Calculated properties

Within r²SCAN molecular dynamics, one impact of a neutral 35 eV Ar atom on initially clean buckled-dimer Si(100)-p(2×2) with 13.5 F atoms added per nm² (impinging normally, impact parameters 0.72 Å (F, 1.0 Å above the top) and 1.81 Å (Si, 0.2 Å below the top), slab 0 K, at the peak-force instant for the projectile) (remark: one trajectory, not a mean) is found to have a force on the projectile of 33.9 eV/Å, a distance from the projectile to the nearest F atom of 1.49 Å, a depth of the projectile (below the host's highest atom, negative above it) of -1.96 Å and a kinetic energy of the projectile of 18.63 eV.